Sr2MgBiSb (Cmc21) | r2SCAN and r2SCAN+rVV10 (remark: signs depend on the cell's orientation) | electro-optic tensor element r23: 2.51 pm/V | electro-optic tensor element r42: 1.54 pm/V | electro-optic tensor element r33: 1.50 pm/V | electro-optic tensor element r13: 0.68 pm/V | electro-optic tensor element r51: -0.46 pm/V
MgZnTeSe (R3m) | r2SCAN and r2SCAN+rVV10 (remark: signs depend on the cell's orientation) | electro-optic tensor element r22: -1.95 pm/V | electro-optic tensor element r33: 1.88 pm/V | electro-optic tensor element r13: -1.09 pm/V | electro-optic tensor element r51: -0.82 pm/V
C40 CrSi2 (P6222) | r2SCAN meta-GGA (remark: signs depend on the cell's orientation) | electro-optic tensor element r41: 0.29 pm/V
melilite-type Sr2ZnGe2OS6 | r2SCAN meta-GGA (remark: signs depend on the cell's orientation) | electro-optic tensor element r63: 0.47 pm/V | electro-optic tensor element r41: 0.42 pm/V
ordered Mg0.5Cd0.5S (P3m1) | r2SCAN meta-GGA (remark: signs depend on the cell's orientation) | electro-optic tensor element r22: 1.55 pm/V | electro-optic tensor element r13: -0.75 pm/V | electro-optic tensor element r33: 0.70 pm/V | electro-optic tensor element r51: -0.65 pm/V
BaGaAlO4 (C2) | r2SCAN meta-GGA (remark: signs depend on the cell's orientation) | electro-optic tensor element r32: -2.27 pm/V | electro-optic tensor element r43: -1.93 pm/V | electro-optic tensor element r61: 1.18 pm/V | electro-optic tensor element r22: -1.13 pm/V | electro-optic tensor element r52: 0.91 pm/V | electro-optic tensor element r41: 0.87 pm/V
ordered AgInTe0.5S1.5 (C2) | r2SCAN and r2SCAN+rVV10 (remark: signs depend on the cell's orientation) | electro-optic tensor element r43: -3.94 pm/V | electro-optic tensor element r32: -3.81 pm/V | electro-optic tensor element r41: -2.87 pm/V | electro-optic tensor element r63: -2.73 pm/V | electro-optic tensor element r52: -2.63 pm/V | electro-optic tensor element r12: 1.41 pm/V
SrZnOS (Cmc21) | r2SCAN meta-GGA (remark: signs depend on the cell's orientation) | electro-optic tensor element r33: -1.42 pm/V | electro-optic tensor element r23: -0.90 pm/V | electro-optic tensor element r51: 0.70 pm/V | electro-optic tensor element r13: 0.39 pm/V | electro-optic tensor element r42: -0.26 pm/V
Be2GeSiAs4 (I-4) | r2SCAN meta-GGA (remark: signs depend on the cell's orientation) | electro-optic tensor element r63: -1.33 pm/V | electro-optic tensor element r41: -1.19 pm/V | electro-optic tensor element r13: -0.02 pm/V | electro-optic tensor element r51: 0.02 pm/V
lithium gallosilicate bromide sodalite (Li4Ga3Si3O12Br) | r2SCAN meta-GGA (remark: signs depend on the cell's orientation) | electro-optic tensor element r41: -0.68 pm/V
C5H4MgN2O5 (P21) | r2SCAN and r2SCAN+rVV10 (remark: signs depend on the cell's orientation) | electro-optic tensor element r12: -0.22 pm/V | electro-optic tensor element r61: -0.15 pm/V
Ge5Si11 (P1) | r2SCAN meta-GGA (remark: signs depend on the cell's orientation) | electro-optic tensor element r32: 0.01 pm/V | electro-optic tensor element r62: 0.01 pm/V | electro-optic tensor element r43: 0.01 pm/V | electro-optic tensor element r21: 0.01 pm/V | electro-optic tensor element r23: -0.01 pm/V | electro-optic tensor element r63: 0.00 pm/V